At the r2SCAN+U level, Li₂Mn(CO₃)(PO₄) (P2₁/m) shows an effective density of states at the valence band edge at room temperature of 6.2e+20 cm⁻³, an E(VB) − E(VB−1) in the spin channel of the valence-band maximum of 0.00 eV and a ΔE to VB top of opposite spin of 0.87 eV.
At the r2SCAN meta-GGA level, Gd3Sb5O12 (I-43m) shows an effective density of states at the valence band edge at room temperature of 8.5e+20 cm⁻³, an E(VB) − E(VB−1) in the spin channel of the valence-band maximum of 0.00 eV and a ΔE to VB top of opposite spin of 0.01 eV.
At the r2SCAN meta-GGA level, double perovskite Sr₂YbSbO₆ shows an effective density of states at the valence band edge at room temperature of 1.4e+20 cm⁻³, an E(VB) − E(VB−1) in the spin channel of the valence-band maximum of 0.00 eV and a ΔE to VB top of opposite spin of 0.45 eV.
According to r2SCAN+U, Ba₅V₅O₁₄ (C2) has an effective density of states at the valence band edge at room temperature of 7.8e+19 cm⁻³, an E(VB) − E(VB−1) in the spin channel of the valence-band maximum of 0.06 eV and a ΔE to VB top of opposite spin of 2.20 eV.
According to r2SCAN+U, CrTiF₆ (C2/m) has an effective density of states at the valence band edge at room temperature of 1.6e+21 cm⁻³ and an E(VB) − E(VB−1) in the spin channel of the valence-band maximum of 2.11 eV.
According to r2SCAN+rVV10, C₂₀H₂₈N₄NiO₁₄ (P1̄) has an effective density of states at the valence band edge at room temperature of 5.4e+20 cm⁻³, an E(VB) − E(VB−1) in the spin channel of the valence-band maximum of 0.10 eV and a ΔE to VB top of opposite spin of 0.05 eV.
According to r2SCAN meta-GGA, BaYb₂Mo₄O₁₆ (C2/c) has an effective density of states at the valence band edge at room temperature of 3.7e+20 cm⁻³, an E(VB) − E(VB−1) in the spin channel of the valence-band maximum of 0.00 eV and a ΔE to VB top of opposite spin of 0.04 eV.
According to r2SCAN+U, ZnInTiF₆ (C2/c) has an effective density of states at the valence band edge at room temperature of 1.6e+21 cm⁻³, an E(VB) − E(VB−1) in the spin channel of the valence-band maximum of 0.00 eV and a ΔE to VB top of opposite spin of 1.45 eV.
According to r2SCAN+rVV10, C₂₀H₁₆N₄O₁₆Yb₂ (P1̄) has an effective density of states at the valence band edge at room temperature of 3.8e+20 cm⁻³ and an E(VB) − E(VB−1) in the spin channel of the valence-band maximum of 0.15 eV.
According to r2SCAN meta-GGA, TlPuO3 (Fd-3m) has an effective density of states at the valence band edge at room temperature of 3.8e+20 cm⁻³, an E(VB) − E(VB−1) in the spin channel of the valence-band maximum of 0.00 eV and a ΔE to VB top of opposite spin of 1.43 eV.
According to r2SCAN+rVV10, Rb3TlNp3S8 (R-3m) has an effective density of states at the valence band edge at room temperature of 1.9e+20 cm⁻³, an E(VB) − E(VB−1) in the spin channel of the valence-band maximum of 1.18 eV and a ΔE to VB top of opposite spin of 0.29 eV.
At the r2SCAN meta-GGA level, Ba4AgF10 (R-3m) shows an effective density of states at the valence band edge at room temperature of 2.6e+20 cm⁻³, an E(VB) − E(VB−1) in the spin channel of the valence-band maximum of 0.18 eV and a ΔE to VB top of opposite spin of 0.33 eV.
According to r2SCAN meta-GGA, Rb3(SeO4)2 (C2) has an effective density of states at the valence band edge at room temperature of 5.7e+20 cm⁻³, an E(VB) − E(VB−1) in the spin channel of the valence-band maximum of 0.01 eV and a ΔE to VB top of opposite spin of 0.09 eV.
At the r2SCAN+rVV10 level, C₁₂H₈CuN₈NiO₄ (C2/c) shows an effective density of states at the valence band edge at room temperature of 6.1e+20 cm⁻³, an E(VB) − E(VB−1) in the spin channel of the valence-band maximum of 0.00 eV and a ΔE to VB top of opposite spin of 0.25 eV.
At the r2SCAN meta-GGA level, RbCrP₂O₅S₂ (C2) shows an effective density of states at the valence band edge at room temperature of 3.3e+20 cm⁻³, an E(VB) − E(VB−1) in the spin channel of the valence-band maximum of 0.05 eV and a ΔE to VB top of opposite spin of 0.58 eV.
At the r2SCAN+U level, CoTiV₄O₁₂ (C2) shows an effective density of states at the valence band edge at room temperature of 5e+20 cm⁻³, an E(VB) − E(VB−1) in the spin channel of the valence-band maximum of 0.00 eV and a ΔE to VB top of opposite spin of 1.13 eV.
According to r2SCAN meta-GGA, TlLaCu₂F₈ (I422) has an effective density of states at the valence band edge at room temperature of 1e+21 cm⁻³, an E(VB) − E(VB−1) in the spin channel of the valence-band maximum of 0.36 eV and a ΔE to VB top of opposite spin of 0.03 eV.
At the r2SCAN meta-GGA level, CuMg₂Ta₂O₈ (C2/c) shows an effective density of states at the valence band edge at room temperature of 4.9e+20 cm⁻³, an E(VB) − E(VB−1) in the spin channel of the valence-band maximum of 0.08 eV and a ΔE to VB top of opposite spin of 0.50 eV.
According to r2SCAN+U, Li₂PbUCl₈ (P1̄) has an effective density of states at the valence band edge at room temperature of 2.4e+20 cm⁻³, an E(VB) − E(VB−1) in the spin channel of the valence-band maximum of 0.02 eV and a ΔE to VB top of opposite spin of 0.55 eV.
According to r2SCAN+rVV10, Cs2KGdCl6 (Fm-3m) has an effective density of states at the valence band edge at room temperature of 8.5e+20 cm⁻³, an E(VB) − E(VB−1) in the spin channel of the valence-band maximum of 0.00 eV and a ΔE to VB top of opposite spin of 0.00 eV.
According to r2SCAN meta-GGA, Sr2NpVO6 (P21/c) has an effective density of states at the valence band edge at room temperature of 5.8e+19 cm⁻³, an E(VB) − E(VB−1) in the spin channel of the valence-band maximum of 0.00 eV and a ΔE to VB top of opposite spin of 2.69 eV.
According to r2SCAN meta-GGA, ordered Cs₀.₅Rb₀.₅O₂ (C2/m) has an effective density of states at the valence band edge at room temperature of 1.6e+20 cm⁻³, an E(VB) − E(VB−1) in the spin channel of the valence-band maximum of 0.05 eV and a ΔE to VB top of opposite spin of 0.58 eV.
According to r2SCAN+U, Fe₇O₄(PO₄)₄ (P1̄) has an effective density of states at the valence band edge at room temperature of 6.8e+20 cm⁻³, an E(VB) − E(VB−1) in the spin channel of the valence-band maximum of 0.76 eV and a ΔE to VB top of opposite spin of 0.56 eV.
At the r2SCAN+U level, Ba3PaV2O9 (Cm) shows an effective density of states at the valence band edge at room temperature of 1.6e+20 cm⁻³, an E(VB) − E(VB−1) in the spin channel of the valence-band maximum of 0.02 eV and a ΔE to VB top of opposite spin of 1.69 eV.